At the HSE06 level, a Sb-for-Mo substitution (Sb_Mo) in BaMoO3 (#194) (sublattice concentration 1/8) shows an average DOS within approximately ±0.4 eV of the Fermi level of 0.323 states/eV per atom.
According to SG4, Nb3Co4Ge4 (Immm) has an average DOS within approximately ±0.4 eV of the Fermi level of 0.704 states/eV per atom.
According to r2SCAN, a neutral missing Sc atom (v_Sc) (site 2 of 2) in Pd12Sc3Sn (#123) (supercell of 32 atoms) has an average DOS within approximately ±0.4 eV of the Fermi level of 0.675 states/eV per atom.
At the r²SCAN+rVV10 level, Co3CuNi4 (#10) shows an average DOS within approximately ±0.4 eV of the Fermi level of 0.968 states/eV per atom, a degree of spin polarisation around EF of -74.64 % and a highest spin magnetic moment among all atomic sites of 1.980 Bohr magnetons.
At the r²SCAN-L level, D022 Pt3V shows an average DOS within approximately ±0.4 eV of the Fermi level of 0.906 states/eV per atom, a degree of spin polarisation around EF of 33.05 % and a highest spin magnetic moment among all atomic sites of 1.024 Bohr magnetons. Measurements on Pt3V (phase not stated) find an ordered moment of 1 μB (for V, 1.7 K, atomically ordered).
According to HSE06, neutral antisite Mo on the Zr sublattice (Mo_Zr) (site 2 of 2) in MoN2Zr (#148) (supercell of 48 atoms) has an average DOS within approximately ±0.4 eV of the Fermi level of 0.231 states/eV per atom.
According to HSE06, Co2Rh3NiAl6 (Immm) has an average DOS within approximately ±0.4 eV of the Fermi level of 0.314 states/eV per atom.
According to r²SCAN+D3(BJ)-ATM, a neutral missing Zn atom (v_Zn) (site 2 of 4) in Mg3SnZn8 (#156) (supercell of 36 atoms) has an average DOS within approximately ±0.4 eV of the Fermi level of 0.281 states/eV per atom.
According to r2SCAN, a neutral missing Si atom (v_Si) in Co3RuSi4 (#123) (supercell of 32 atoms) has an average DOS within approximately ±0.4 eV of the Fermi level of 0.325 states/eV per atom, a degree of spin polarisation around EF of 21.10 %, a total spin magnetic moment of the cell of 8.13 Bohr magnetons and a highest spin magnetic moment among all atomic sites of 0.895 Bohr magnetons.
At the PBEsol level, L12 GeNi3 (#221) (remark: doubtful: the average over energy may be far from the value at the Fermi level itself, and can even change the other way) shows an average DOS within approximately ±0.4 eV of the Fermi level of 0.676 states/eV per atom.
At the r2SCAN level, a neutral Ga vacancy (site 1 of 3) in Mg6Ga5Al (Immm) (36-atom cell) shows an average DOS within approximately ±0.4 eV of the Fermi level of 0.333 states/eV per atom.
According to optB88-vdW, a neutral Ge-on-Se antisite (3-fold site) in Pd4GeSe8 (I-4m2) (26-atom cell) has an average DOS within approximately ±0.4 eV of the Fermi level of 0.480 states/eV per atom.
According to r²SCAN+SOC, AuNNiSr2 (#123) has an average DOS within approximately ±0.4 eV of the Fermi level of 0.498 states/eV per atom.
According to vdW-DF-C09, GeHf4Si (#97) has an average DOS within approximately ±0.4 eV of the Fermi level of 0.457 states/eV per atom.
At the PBEsol level, a Sc-for-Ti substitution (Sc_Ti) in SnTi3 (#221) (Sc doping level: 16.7%) shows an average DOS within approximately ±0.4 eV of the Fermi level of 1.448 states/eV per atom.
At the r2SCAN level, neutral antisite Ca on the Pd sublattice (Ca_Pd) in As4Ca3Pd2 (#12) (supercell of 36 atoms) shows an average DOS within approximately ±0.4 eV of the Fermi level of 0.256 states/eV per atom.
According to PBEsol, a neutral Ir vacancy (next to 7 Hf and 4 Ir) in Hf6Ir5Rh (P-1) (24-atom cell) has an average DOS within approximately ±0.4 eV of the Fermi level of 0.516 states/eV per atom.
According to PBEsol, neutral antisite Al on the Zr sublattice (Al_Zr) in AlGaZr (#62) (supercell of 24 atoms) has an average DOS within approximately ±0.4 eV of the Fermi level of 0.382 states/eV per atom.
At the r2SCAN level, TiW2 (#227) shows an average DOS within approximately ±0.4 eV of the Fermi level of 0.466 states/eV per atom.
At the r²SCAN+SOC level, an As-for-Ir substitution (As_Ir) in CsCl-type AlIr (sublattice concentration 1/16) shows an average DOS within approximately ±0.4 eV of the Fermi level of 0.273 states/eV per atom.
At the HSEsol level, an I-for-Te substitution (I_Te) (site 3 of 3) in GeSc5Te5 (#2) (sublattice concentration 1/15) shows an average DOS within approximately ±0.4 eV of the Fermi level of 0.293 states/eV per atom.
At the r2SCAN level, a Pb-for-Ge substitution (Pb_Ge) in CoGe2In3Sc3 (#157) (sublattice concentration 1/6) shows an average DOS within approximately ±0.4 eV of the Fermi level of 0.432 states/eV per atom.
According to r2SCAN, ScNbAs (Fmmm) has an average DOS within approximately ±0.4 eV of the Fermi level of 0.633 states/eV per atom.
According to rev-vdW-DF2, In3Te4 (#12) has an average DOS within approximately ±0.4 eV of the Fermi level of 0.283 states/eV per atom.
According to OFR2, a Bi-for-Ta substitution (Bi_Ta) in TaTiW6 (#123) (sublattice concentration 1/4) has an average DOS within approximately ±0.4 eV of the Fermi level of 0.615 states/eV per atom.
At the LDA level, MgO6RhSr2 (#148) (remark: not the ground state) shows an average DOS within approximately ±0.4 eV of the Fermi level of 0.635 states/eV per atom and a highest spin magnetic moment among all atomic sites of 0.001 Bohr magnetons.
According to PBEsol, a Cd-for-Ga substitution (Cd_Ga) in CGaMo2 MAX phase (sublattice concentration 1/8) has an average DOS within approximately ±0.4 eV of the Fermi level of 0.572 states/eV per atom.
According to r2SCAN, a C-for-N substitution (C_N) (site 2 of 3) in N5Nb4V (#187) (sublattice concentration 1/20) has an average DOS within approximately ±0.4 eV of the Fermi level of 0.220 states/eV per atom.
According to PBEsol, neutral antisite Co on the Gd sublattice (Co_Gd) in Co2GdSi2 (#139) (supercell of 40 atoms) has an average DOS within approximately ±0.4 eV of the Fermi level of 0.618 states/eV per atom, a degree of spin polarisation around EF of 4.70 %, a total spin magnetic moment of the cell of 7.223 Bohr magnetons and a highest spin magnetic moment among all atomic sites of 7.024 Bohr magnetons.
At the PBEsol level, Al2Cu2Hf2NiRh (#115) shows an average DOS within approximately ±0.4 eV of the Fermi level of 0.516 states/eV per atom.
At the r2SCAN level, a neutral missing Co atom (v_Co) in BCo2RuZr (#123) (supercell of 30 atoms) shows an average DOS within approximately ±0.4 eV of the Fermi level of 0.376 states/eV per atom, a degree of spin polarisation around EF of -25.45 %, a total spin magnetic moment of the cell of 6.474 Bohr magnetons and a highest spin magnetic moment among all atomic sites of 1.087 Bohr magnetons.
At the PBEsol level, Ta substituting for Ba in Ba2Nb5O9 (P4/mmm) (1 in 4) shows an average DOS within approximately ±0.4 eV of the Fermi level of 0.222 states/eV per atom.